DFT results

formula & system & theory & remark & result \\
\hline
amorphous Si3N4 with 4.3 NH2 and 4.3 NH per nm² & reaction N-H* + Ru(EtCp)2 → N-Ru(EtCp)* + EtCpH (Ru(EtCp)2 = bis(ethylcyclopentadienyl)ruthenium) at a full inhibitor layer of (3-aminopropyl)triethoxysilane (bound by APTES → SiC9H22NO3* + H*; 1.7 per nm²), less one molecule per cell,, 1.16 nm² cell & HSE06-D3(BJ)//r2SCAN+rVV10 & not checked against measurements; an unconfirmed saddle; its edge-sharing tetrahedra may be unusually reactive; one patch of a glass that a learned potential made; the slab has a lower form & energy of the transition state with respect to the separated reactants 1.52 eV; reaction barrier from the adsorbed state 2.77 eV; transition-state energy difference between the inhibited and uninhibited surfaces (inhibited − uninhibited, each at its best site) -0.16 eV \\
bare Cu(111) & reaction AlH3(NMe3) → AlH2(NMe3)* + H* (AlH3(NMe3) = trihydrido(trimethylamine)aluminium) at a full inhibitor layer of aniline (bound by aniline → C6H6N* + ½ H2; 5.4 per nm²), 1.48 nm² cell & rev-vdW-DF2//r2SCAN+rVV10 & not checked against measurements; a lower path may exist; from a constrained structure, not a true saddle & energy of the transition state with respect to the separated reactants 3.51 eV; reaction barrier from the adsorbed state 3.82 eV \\
amorphous SiO$_2$ film surface with an areal OH density of 4.1/nm² & reaction [C8H18O3P]* + Mo(CO)6 → [C8H18O3P]Mo(CO)5* + CO at a full inhibitor layer of octylphosphonic acid (bound by OctPO3H2 + OH* → PC8H18O3* + H2O; 4.1 per nm²), less one molecule per cell,, A = 1.45 nm² per cell & r2SCAN+rVV10 & not checked against measurements; an unconfirmed saddle; one patch of a glass that a learned potential made; the reference layer relaxed to a lower form; the slab has a lower form & energy of the transition state with respect to the separated reactants 1.38 eV; reaction barrier from the adsorbed state 1.86 eV \\
amorphous HfO$_2$ film surface with an areal OH density of 6.7/nm² & reaction [C6H5N]H* + Y(MeCp)3 → [C6H5N]Y(MeCp)2* + MeCpH (Y(MeCp)3 = tris(methylcyclopentadienyl)yttrium) at a full inhibitor layer of aniline (bound by aniline + OH* → C6H6N* + H2O; 4.2 per nm²), less one molecule per cell,, A = 1.19 nm² per cell & rev-vdW-DF2//r2SCAN+rVV10 & not checked against measurements; an unconfirmed saddle; one patch of a glass that a learned potential made & energy of the transition state with respect to the separated reactants 1.51 eV; reaction barrier from the adsorbed state 2.36 eV \\
bare Ru(0001) & reaction Ru(EtCp)2 → C14H17Ru* + H* (by C-H scission; Ru(EtCp)2 = bis(ethylcyclopentadienyl)ruthenium) at a full inhibitor layer of 1,3-diisopropylimidazol-2-ylidene (bound by IiPr → C9H15N2* + ½ H2; 1.9 per nm²), less one molecule per cell,, 1.57 nm² cell & optB88-vdW//r2SCAN+rVV10 & not checked against measurements & energy of the transition state with respect to the separated reactants -0.71 eV; reaction barrier from the adsorbed state 0.04 eV; transition-state energy difference between the inhibited and uninhibited surfaces (inhibited − uninhibited, each at its best site) 0.96 eV; reaction energy to the adsorbed products, relative to the separated reactants -1.41 eV \\
clean W(110) & reaction [C3H5O]* + HfCl4 → Cl* + [C3H5O]HfCl3 at a full inhibitor layer of acetone (bound by acetone → C3H5O* + ½ H2; 4.7 per nm²), A = 1.48 nm² per cell & optB88-vdW//r2SCAN+rVV10 & not checked against measurements; the top may be a constrained point on the way into the layer & energy of the transition state with respect to the separated reactants -0.44 eV \\
amorphous Al$_2$O$_3$ film surface with an areal OH density of 7.2/nm² & reaction O-[C5H10F3Si]* + MoO2Cl2 → O-MoO2Cl* + [C5H10F3Si]Cl at a full inhibitor layer of (dimethylamino)dimethyl(3,3,3-trifluoropropyl)silane (bound by SiMe2(C2H4CF3)(NMe2) + H* → SiC5H10F3* + C2H7N; 1.8 per nm²), less one molecule per cell,, A = 1.11 nm² per cell & optB88-vdW//r2SCAN+rVV10 & not checked against measurements; one patch of a glass that a learned potential made; the slab has a lower form & energy of the transition state with respect to the separated reactants 0.08 eV; reaction barrier from the adsorbed state 1.61 eV; reaction energy to the adsorbed products, relative to the separated reactants -1.07 eV; reaction energy between isolated reactants and isolated products -0.23 eV \\
silicon (100)-(2×1) surface in which every dimer carries one OH group and one hydrogen atom (OH always on the same side of the row) & reaction O-[C3H9Si]* + MoCl5 → O-MoCl4* + [C3H9Si]Cl at a full inhibitor layer of (dimethylamino)trimethylsilane (bound by SiMe3(NMe2) + H* → SiC3H9* + C2H7N; 3.4 per nm²), A = 1.18 nm² per cell & r2SCAN+rVV10 & not checked against measurements; an electron may have moved between the precursor and the surface; from a constrained structure, not a true saddle & energy of the transition state with respect to the separated reactants 3.83 eV; reaction barrier from the adsorbed state 4.50 eV \\
amorphous MoO3 with 4.1 OH per nm² (a model of molybdenum's native oxide) & reaction MoCl5 → MoCl4* + Cl* at a full inhibitor layer of butylphosphonic acid (bound by BuPO3H2 + OH* → PC4H10O3* + H2O; 3.4 per nm²), 1.46 nm² cell & optB88-vdW//r2SCAN+rVV10 & not checked against measurements; a lower path may exist; a structure isn't fully relaxed; from a constrained structure, not a true saddle; may be too low, as electrons probably enter the slab's coarsely sampled conduction band; one patch of a glass that a learned potential made & energy of the transition state with respect to the separated reactants -0.53 eV; reaction barrier from the adsorbed state 0.75 eV \\
wurtzite-structure (B4) CoO(0001) with 5.7 bridging OH per nm², standing in for the native oxide of cobalt & reaction [C4H9O3P]H* + Ru(EtCp)2 → [C4H9O3P]Ru(EtCp)* + EtCpH (Ru(EtCp)2 = bis(ethylcyclopentadienyl)ruthenium) at a full inhibitor layer of butylphosphonic acid (bound by BuPO3H2 → PC4H10O3* + H*; 2.8 per nm²), A = 1.40 nm² per cell & HSE06-D3(BJ)//r2SCAN+rVV10 & not checked against measurements; an unconfirmed saddle & energy of the transition state with respect to the separated reactants 1.45 eV; reaction barrier from the adsorbed state 2.42 eV \\
hydroxylated wurtzite ZnO(0001), with 5.6 bridging OH per nm² & reaction MoCl5 → MoCl4* + Cl* at a full inhibitor layer of aniline (bound by aniline + OH* → C6H6N* + H2O; 4.9 per nm²), 1.44 nm² cell & rev-vdW-DF2//r2SCAN+rVV10 & not checked against measurements; a structure isn't fully relaxed; from a constrained structure, not a true saddle; the polar slab has an unscreened field & energy of the transition state with respect to the separated reactants 6.29 eV; transition-state energy difference between the inhibited and uninhibited surfaces (inhibited − uninhibited, each at its best site) 10.06 eV \\
clean Co(0001) & reaction [C3H9O3Si]* + HfCl4 → Cl* + [C3H9O3Si]HfCl3* at a full inhibitor layer of trimethoxy(propyl)silane (bound by Si(nPr)(OMe)3 → SiC6H15O3* + ½ H2; 1.4 per nm²), less one molecule per cell,, A = 1.47 nm² per cell & rev-vdW-DF2//r2SCAN+rVV10 & not checked against measurements; a higher saddle may lie on the way; from a constrained structure, not a true saddle & energy of the transition state with respect to the separated reactants -2.13 eV \\
pristine TiN(100) & reaction [C4H9S]* + Y(MeCp)3 → MeCp* + [C4H9S]Y(MeCp)2 (Y(MeCp)3 = tris(methylcyclopentadienyl)yttrium) at a full inhibitor layer of butanethiol (bound by BuSH → C4H9S* + ½ H2; 5.6 per nm²), A = 1.78 nm² per cell & r2SCAN+rVV10 & not checked against measurements; an inhibitor lifts off the surface, over an unknown barrier; from a constrained structure, not a true saddle; the reference layer relaxed to a lower form & energy of the transition state with respect to the separated reactants 4.42 eV \\
hydroxylated ($\bar{1}$11) surface of monoclinic ZrO$_2$, with 4.5 bridging OH groups per nm² & reaction Ru(acac)3 → RuC15H21O6* (in which its C bonds to the surface's O; Ru(acac)3 = tris(acetylacetonato)ruthenium), A = 1.33 nm² per cell & HSE06-D3(BJ)//r2SCAN+rVV10 & r2SCAN+rVV10 missed its lab check on barriers; crowded by its periodic images & energy of the transition state with respect to the separated reactants -1.06 eV \\
bare NiAl(110) & reaction Hf(NMe2)4 → C8H23HfN4* + H* (by C-H scission; Hf(NMe2)4 = tetrakis(dimethylamido)hafnium) at a full inhibitor layer of butanethiol (bound by BuSH → C4H9S* + ½ H2; 6.5 per nm²), less one molecule per cell,, 0.92 nm² cell & optB88-vdW//r2SCAN+rVV10 & not checked against measurements; a lower path may exist; a surface atom is drawn up, over an unknown barrier; from a constrained structure, not a true saddle; the reference layer relaxed to a lower form & energy of the transition state with respect to the separated reactants 3.38 eV; reaction barrier from the adsorbed state 4.51 eV; transition-state energy difference between the inhibited and uninhibited surfaces (inhibited − uninhibited, each at its best site) 4.62 eV \\
amorphous Ta2O5 with 4.7 OH per nm², carrying the product of O-H* + Ru(EtCp)(dmpd) → O-Ru(EtCp)* + Hdmpd & reaction Ru(EtCp)* + H2 → RuH(EtCp)* + H* (with that H on an atom that held the fragment), 1.27 nm² cell & r2SCAN+rVV10 & not checked against measurements; one patch of a glass that a learned potential made; the precursor's own reaction is doubtful; the slab has a lower form & energy of the transition state with respect to the separated reactants 0.70 eV; reaction energy to the adsorbed products, relative to the separated reactants 0.04 eV \\
bare Mo(110) & reaction [C8H18O3P]* + Mo(CO)6 → [C8H18O3P]Mo(CO)5* + CO at a full inhibitor layer of octylphosphonic acid (bound by OctPO3H2 → PC8H18O3* + ½ H2; 5.9 per nm²), less one molecule per cell,, 1.54 nm² cell & r2SCAN+rVV10 & not checked against measurements; from a constrained structure, not a true saddle; the reference layer relaxed to a lower form & energy of the transition state with respect to the separated reactants 5.19 eV; reaction barrier from the adsorbed state 5.78 eV \\